Calculated properties

At the LDA level, Hg1 Sr1 in No. 221 shows a density of states within about 0.4 eV of the Fermi level of 0.653 states/eV per atom.
At the r²SCAN+SOC level, B1 In1 Sb6 Y4 in No. 8 shows a density of states within about 0.4 eV of the Fermi level of 0.189 states/eV per atom.
At the LDA level, Au2 In8 Ni1 Pd1 in No. 139 (on the lattice of NiPdAu2Sn8) shows a density of states within about 0.4 eV of the Fermi level of 0.416 states/eV per atom.
According to HSE06, Co3 Ta1 in No. 69 has a density of states within about 0.4 eV of the Fermi level of 0.366 states/eV per atom, a spin polarisation near the Fermi level of -18.11 % and a largest spin moment on one atom of 1.771 μB.
At the LDA level, Ag2 Cu2 Ni1 in No. 8 shows a density of states within about 0.4 eV of the Fermi level of 0.547 states/eV per atom.
At the r²SCAN+rVV10 level, Al2 Co1 Cu1 in No. 123 shows a density of states within about 0.4 eV of the Fermi level of 0.286 states/eV per atom, a spin polarisation near the Fermi level of -4.11 % and a largest spin moment on one atom of 0.806 μB.
According to SCAN, Co1 Ni3 Si8 in No. 221 has a density of states within about 0.4 eV of the Fermi level of 0.150 states/eV per atom.
According to r²SCAN-L, Ag2 Cu2 Mg1 Sc1 in No. 44 has a density of states within about 0.4 eV of the Fermi level of 0.522 states/eV per atom and an energy of mixing from MgScCu4 and MgScAg4 in the F-43m structure of 42.52 meV/atom.